We ran revTPSS on SrAg2Se2 in #164 and found that its atomic volume is 24.5 Å3/atom. When MgCd2HgS4 in Pm (+2.4% uniaxial strain along [001]) is calculated with rSCAN, the computed min. direct gap is 1.438 eV. We ran PET-OMat-S (machine-learned potential) on MgZn3Se4 in P3m1 and found that its G_VRH is 23.48 GPa, its E_Hill is 61.26 GPa, its elastic stiffness constant C11 is 85.96 GPa, its elastic stiffness constant C12 is 39.08 GPa, its elastic stiffness constant C13 is 30.35 GPa and its elastic stiffness constant C33 is 98.60 GPa. When NbAsP in #2 is calculated with r2SCAN+D3(BJ)-ATM, the atomic volume is 17.0 Å3/atom. When La2PtCu in Amm2 (-3.6% biaxial strain in the (100) plane) is calculated with DFT (r2SCAN) (remark: without LO-TO splitting), the ω_max(Γ) is 144 1/cm. When Ge4RuP4 in P1 is calculated with DFT (LDA) (remark: doubtful: it includes the strain energy of another functional's geometry), the formation energy is -0.26 eV/atom. When Cu3Y3SeS5 in P31m is calculated with DFT (PBEsol), the electron effective mass m* is 0.14 mₑ. We ran SevenNet-0 (machine-learned potential) on NbRh2 in #63 and found that its atomic volume is 15.4 Å3/atom.